Q: What does MS1 give for NbV2Si (Ama2)?
A: The calculated electronic band gap is 0.00 eV.

Q: What does GW (G₀W₀@r²SCAN) give for Al8N7As (Fmm2)?
A: The calculated smallest direct gap is 2.200 eV.

Q: What does r²SCAN+D3(BJ)-ATM give for Ti3Al (P63/mmc) (-1% biaxial strain in the (11-20) plane)?
A: The strain energy E_s is 2.310 meV per atom and the mean in-plane stress σ_∥ (positive = tensile) is -2.365 GPa.

Task: estimate the optPBE-vdW result for tetragonal SnNi3Pt4 (I4/mmm, no. 139) (antiferromagnetic order between adjacent (100) planes).
Answer: density of states within about 0.4 eV of the Fermi energy 1.281 states/eV per atom and largest atomic spin magnetic moment 0.283 μ_B

Task: estimate the HSE06 result for tetragonal ordered HgS0.8Te0.2 (I-4, no. 82).
Answer: calculated electronic band gap 0.23 eV

Task: estimate the r²SCAN+D3(BJ)-ATM result for C6H4F4Br2P2 (P-1).
Answer: electron effective mass 2.70 m_0

Q: What does HSE03 give for orthorhombic CrV (Imma, no. 74)?
A: The volume is 12.0 Å³/atom.

Task: estimate the HSE06 result for AgPd2Zn (Fm-3m).
Answer: heat of formation -0.44 eV/atom

Task: estimate the r2SCAN result for monoclinic SnTa2O6 (C2/m, no. 12).
Answer: reciprocal of the direction-averaged inverse hole effective mass 1.642 m_0

Q: What does PET-OMat-S (machine-learned potential) give for Cr2TaWN4 (P3m1)?
A: The volume is 11.5 Å³/atom.

Q: What does PBEsol give for monoclinic Bi4Pd4TiHf2 (Pm, no. 6)?
A: The density of states within about 0.4 eV of the Fermi energy is 0.571 states/eV per atom.

Q: What does MACE-MPA-0 (machine-learned potential) give for CoCu6 (R-3m)?
A: The volume is 11.8 Å³/atom.

Q: What does HSE06 give for tetragonal Sn2Mn2Tm (I4/mmm, no. 139) (in the TmMn2Ge2 lattice)?
A: The net magnetic moment μ is 1.95 μB/atom.

Task: estimate the r2SCAN result for tetragonal RuIr5Ta2Ge4 (I4/mmm, no. 139) (biaxially strained by +2.4% in the (001) plane).
Answer: out-of-plane strain normal to (001) -2.330 %

Task: estimate the PBEsol result for orthorhombic V6ZrHfGe4 (Amm2, no. 38) (remark: doubtful: the average over energy may be far from the value at the Fermi level itself, and can even change the other way).
Answer: density of states within about 0.4 eV of the Fermi energy 0.572 states/eV per atom

Q: What does vdW-DF3-opt1 give for cubic YGe (F-43m, no. 216)?
A: The volume is 33.2 Å³/atom.